First-principles data

[PBEsol ΔSCF on r²SCAN+rVV10 geometries] fluorinated monoclinic HfO2(001) with 7.6 × 10¹⁴ bridging F atoms/cm², F atom (bonded to Mo; F-Mo 1.80 Å; one of 2 alike) of intact adsorbed MoF6, coverage = 0.95/nm2 (remark: its lab check passed, but had no case like this; one of several forms of this termination; the surface is metastable, as it has a lower form; partly dissociated, with a bond stretched by over 18%; at best metastable, as a reacted form is lower; less sure, as electrons probably drifted into a level that the hole pulls down): F 1s BE (vs. E_vac of the adsorbate-free surface, one-point calibration to experiment) = 691.84 eV